DFT results

Calculations on B4 magnesium monosulfide (wurtzite starting geometry) with PET-OMAD-S (machine-learned potential) yield a total energy with respect to the P3m1 structure of -5.08 meV/atom. With r2SCAN meta-GGA, we obtain for HgPbSe₂ [#62] a total energy with respect to the P3m1 structure of -1.72 meV/atom. Calculations on ordered Si₀.₅Sn₀.₅ [#216] with r2SCAN+SOC yield a total energy with respect to the P3m1 structure of -7.95 meV/atom. With r2SCAN meta-GGA, we obtain for ZrTaHf [#107] (remark: doubtful) a total energy with respect to the P3m1 structure of 53.07 meV/atom. Calculations on In₃Cu [#221] with PET-MAD-S 1.6 (machine-learned potential) yield a total energy with respect to the P3m1 structure of 86.76 meV/atom. With DFT (PBEsol), we obtain for AuPbBi [Fddd] (remark: doubtful) a total energy with respect to the P3m1 structure of -33.54 meV/atom.